Simulation summary

At the PET-OMAD-S (machine-learned potential) level, Mg$_{3}$RhCu$_{2}$ (P-3m1) shows a formation enthalpy of -0.20 eV/atom.
According to PET-OMat-S (machine-learned potential), a sheet of Nb2TiSe6 (C2/m) (1 layer) (remark: doubtful: it includes the strain energy of another functional's geometry) has a formation enthalpy of -0.91 eV/atom.